DFT results

## Nb3MoIr4 (Pmmm)
r²SCAN results
nearest-neighbour bond length d(Nb–Ir): 2.72 angstrom
nearest-neighbour bond length d(Nb–Mo): 2.76 angstrom
nearest-neighbour bond length d(Mo–Ir): 2.78 angstrom